Computed values

Compound & Case & Method & Remark & X-ray absorption onset E_onset at the O K edge (0.25 Mb criterion) [eV] & Center of gravity of the O K-edge absorption from 528 to 548 eV [eV] & Energy of the absorption maximum in the single-peaked O K-edge spectrum [eV] \\
\hline
low-density a-InGaZnO4 model with ρ = 4.75 g·cm⁻³ & O atom (neighbours Ga at 1.84 Å (which has 4 O), Ga at 1.84 Å (4 O), In at 2.18 Å (5 O)), melt-quench model no. 2, without defects, 1 eV smearing, energy calibration from the experimental ZnO peak position & LAK with a full core hole on r2SCAN geometries & such values missed their lab check; a learned potential made the glass & 532.16 & 538.77 & 535.8 \\